At the r²SCAN level, AlAuCa (Pnma) shows an absorption of a small sphere in water (400 to 700 nm) of 19 μm²/μm³ and an absorption of a small sphere in water (700 to 1350 nm) of 5.2 μm²/μm³.